Simulation summary

| crystal | functional | remark | result |
|---|---|---|---|
| Fm-3m Cu(111)/R-3c InF3(0001) interface | r²SCAN+rVV10 with HSE06 band edges | this method failed a lab check: a barrier's change between two metals on one substrate | electron barrier 1.32 eV; hole barrier 5.12 eV |
| Sc3Si5/Si(111) | r²SCAN with HSE06 band edges | - | electron barrier 0.172 eV; hole barrier 0.947 eV |
| Pbam Ru5Si3(110)/Pm-3m SrTiO3(110) interface | r²SCAN+rVV10 with HSE06 band edges | this method failed a lab check: a barrier's change between two metals on one substrate | electron barrier 0.360 eV; hole barrier 2.98 eV |
| P63/mmc V2AlC(0001)/P21 HfZrO4(102) [ferroelectric hafnia (210)] interface | r²SCAN+rVV10 with HSE06 band edges | this method failed a lab check: a barrier's change between two metals on one substrate | electron barrier 1.24 eV; hole barrier 4.48 eV |
| Pm-3m Ti3AlC(100)/Pbcn AlTaO4(010) interface | r²SCAN+rVV10 with HSE06 band edges | this method failed a lab check: a barrier's change between two metals on one substrate | electron barrier 0.603 eV; hole barrier 4.38 eV |
| Im-3m Mo(111)/Fm-3m CaF2(111) interface | r²SCAN+rVV10 with HSE06 band edges | this method failed a lab check: a barrier's change between two metals on one substrate | electron barrier 2.71 eV; hole barrier 6.78 eV |
| P63/mmc PtSb(10-10)/Fm-3m NaH(100) interface | r²SCAN+rVV10 with HSE06 band edges | this method failed a lab check: a barrier's change between two metals on one substrate | electron barrier 3.92 eV; hole barrier 0.971 eV |
| Rh(110)/monolayer WS2 contact | r²SCAN+rVV10 with HSE06 band edges | this method failed a lab check: a barrier's change between two contacts, against spectra | electron barrier 0.925 eV; hole barrier 1.14 eV |
| Rh(001) on a rutile-type GeO2(110) substrate | r²SCAN+rVV10 with HSE06 band edges | - | electron barrier 1.08 eV |
| Fm-3m Cu(111)/4H SiC(10-10) interface | r²SCAN+rVV10 with HSE06 band edges | this method failed a lab check: a barrier's change between two metals on one substrate | electron barrier 1.84 eV; hole barrier 1.31 eV |
| Mg(10-10)/monolayer MoTe2 contact | r²SCAN+rVV10 with HSE06 band edges | this method failed a lab check: a barrier's change between two contacts, against spectra | electron barrier 0.412 eV; hole barrier 0.964 eV |
| Zr5Si3 on GaSb(001) | r²SCAN with HSE06 band edges | this method failed a lab check: a barrier's change between two contacts on one III–V crystal; this method failed a lab check: a barrier's change between two nitrides or other such compounds on Si or Ge | electron barrier 0.493 eV; hole barrier 0.0444 eV |
| Fm-3m LaBi(100)/P63mc CdBr2(0001) [4H polytype] interface | r²SCAN+rVV10 with HSE06 band edges | this method failed a lab check: a barrier's change between two metals on one substrate | electron barrier 0.0346 eV; hole barrier 3.85 eV |
| Fm-3m CoSi2(110)/Fm-3m CaS(100) interface | r²SCAN+rVV10 with HSE06 band edges | this method failed a lab check: a barrier's change between two metals on one substrate | electron barrier 1.39 eV; hole barrier 2.00 eV |
| Fm-3m Au(100)/4H SiC(10-10) interface | r²SCAN+rVV10 with HSE06 band edges | this method failed a lab check: a barrier's change between two metals on one substrate | electron barrier 1.86 eV; hole barrier 1.28 eV |
| Zr(0001) on a K-terminated KMgF3(001) substrate | r²SCAN+rVV10 with HSE06 band edges | - | electron barrier 2.56 eV |
| V(110) on Y2SiO5(001) (X2 oxyorthosilicate structure) | r²SCAN+rVV10 with HSE06 band edges | - | electron barrier 2.13 eV |
| R-3m Sb(0001)/F-43m ZnS(110) interface | r²SCAN+rVV10 with HSE06 band edges | this method failed a lab check: a barrier's change between two metals on one substrate | electron barrier 1.46 eV; hole barrier 1.94 eV |
| P63/mmc Pm(0001)/P63mc BeO(11-20) interface | r²SCAN+rVV10 with HSE06 band edges | this method failed a lab check: a barrier's change between two metals on one substrate; 4f levels left out | electron barrier 4.20 eV; hole barrier 5.39 eV |
| Pm-3m TiIr3(110)/Pnma CaZrO3(010) interface, coincidence cell 2 | r²SCAN+rVV10 with HSE06 band edges | this method failed a lab check: a barrier's change between two metals on one substrate | electron barrier 1.99 eV; hole barrier 3.64 eV |
| P-421c Pd4Se(001) on Fm-3m MgS(100) | r²SCAN+rVV10 with HSE06 band edges | this method failed a lab check: a barrier's change between two metals on one substrate | electron barrier 2.00 eV; hole barrier 1.84 eV |
| I41/amd Mo2N(001) on P63/mmc MoTe2(0001) | r²SCAN+rVV10 with HSE06 band edges | this method failed a lab check: a barrier's change between two metals on one substrate | electron barrier 0.258 eV; hole barrier 0.951 eV |
| Mo/AlGaAs2(001) | r²SCAN with HSE06 band edges | this method failed a lab check: a barrier's change between two contacts on one III–V crystal; this method failed a lab check: a barrier's change between two nitrides or other such compounds on Si or Ge | electron barrier 0.975 eV; hole barrier 0.764 eV |
| I4/mmm In(101)/P63/mmc MoS2(0001) interface | r²SCAN+rVV10 with HSE06 band edges | this method failed a lab check: a barrier's change between two metals on one substrate | electron barrier 0.389 eV; hole barrier 1.06 eV |